Task: estimate the r²SCAN result for N occupying the oxygen site in amorphous 4:1:1 In-Ga-Zn oxide (fourfold O site in the pristine host with Ga at 1.98 Å and In at 2.11, 2.23 and 2.43 Å, EF = EC, ½N2 and ½O2 as references) (remark: a learned potential made the glass; not checked against measurements, and a related check on crystals missed; one site in one model).
Answer: defect formation energy E^f[X^q] for q = +1 5.51 eV and defect formation energy E^f[X^q] for q = -1 4.52 eV

Task: estimate the ωB97M-V//ωB97X-D3(BJ) result for gaseous ZnEt(OMe) (name: ethyl(methoxo)zinc).
Answer: change in cation energy upon geometry optimization from the neutral structure -0.36 eV